Within rev-vdW-DF2, NbOBrI$_2$ (space group C2/m) (under biaxial strain of -1% in the (010) plane) is found to have a calculated band gap of 0.71 eV. trirutile VTa$_2$O$_6$ was studied in r2SCANh (remark: not the ground state), where its onset of strong absorption (10 per μm) equals 1.658 eV, its reflectance at 589 nm equals 28.48 %, its refractive index at 589 nm equals 2.768, its extinction coefficient at 589 nm equals 1.133, its refractive index at 193 nm equals 2.433 and its extinction coefficient at 193 nm equals 1.240. Within r²SCAN, InSc$_2$YC (space group P4/mmm) is found to have a density of 4.947 g/cm³, a mean distance to the nearest neighbour of 2.514 Å, a lattice constant a of 4.595 Å, a lattice constant c of 4.860 Å and a mean distance from the C site to its 6 nearest neighbours of 2.341 Å. Within LDA, orthorhombic CuSrO$_2$ (under uniaxial strain of +2% in the [010] direction) is found to have a density of states within about 0.2 eV of the Fermi level of 0.776 states/eV per atom and a largest spin moment on one atom of 0.000 μB. Within PET-OMat-S (machine-learned potential), AgIr$_8$ (space group I4/mmm) is found to have a formation energy of 0.37 eV per atom. Experimentally, SrTiO3 (cubic perovskite, Pm-3m) has a refractive index of 2.38 (single crystal, n0). Within mBJ, strontium titanate (space group Imma) is found to have an onset of strong absorption (10 per μm) of 3.609 eV, a reflectance at 589 nm of 16.18 %, a refractive index at 589 nm of 2.346, an extinction coefficient at 589 nm of 0.000, a refractive index at 193 nm of 1.665 and an extinction coefficient at 193 nm of 0.881. Pt5Co2Sn (space group I4/mmm) (on the lattice of Ni5Co2Sn) was studied in GGA-PBEsol, where its elastic constant C13 equals 585.4 GPa, its elastic constant C33 equals 829.3 GPa, its elastic constant C44 equals 250.6 GPa, its largest spin moment on one atom equals 1.456 μB, its Poisson's ratio (Hill average) equals 0.361 and its longitudinal speed of sound in a polycrystal equals 6.679 km/s. Au2SiSe3 (space group Cc) was studied in AK13, where its electron effective mass equals 0.78 electron masses. Within MACE-MPA-0 (machine-learned potential), Ni8Al (space group I4/mmm) is found to have a volume of 11.1 Å³ per atom. MgPb$_4$Se$_2$Te$_3$ (space group I4mm) was studied in GGA-PBEsol, where its calculated band gap equals 0.36 eV. VTiHfS$_6$ (space group P3m1) (with the lattice vectors of HfTiVSe$_6$) was studied in r2SCAN+D3(BJ), where its density of states within about 0.2 eV of the Fermi level equals 0.313 states/eV per atom, its spin polarisation near the Fermi level equals 91.82 % and its largest spin moment on one atom equals 1.369 μB. Within SevenNet-0 (machine-learned potential), Sn$_3$Ag$_8$ (space group C2/m) is found to have a bulk modulus of 68 GPa.